We ran DD-PBE0 on HSE06 geometries on Ga on Al's site next to Ga on Al's site in α-Al2O3 (R-3c) (charge -1, spin 1/2, about C1 symmetry, nucleus: Al with 6 O at 1.80 to 1.99 Å, 3.72 Å from the atom with the most spin) (remark: this charge is never the stable one; the isotropic part lacks core polarization) and found that its isotropic ²⁷Al hyperfine coupling a is 11.8 MHz and its axial ²⁷Al hyperfine coupling b (A∥ = a + 2b) is 0.57 MHz.

When the oxygen-carbon pair (O_N–C_N) in aluminum nitride (charge -1, spin 1/2, about Cs symmetry, nucleus: Al with 4 N at 1.89 to 1.93 Å, 2.94 Å from the atom with the most spin) is calculated with DD-PBE0 on HSE06 geometries (remark: this charge is never the stable one; the isotropic part lacks core polarization), the isotropic ²⁷Al hyperfine coupling a is -9.58 MHz and the axial ²⁷Al hyperfine coupling b (A∥ = a + 2b) is 3.17 MHz.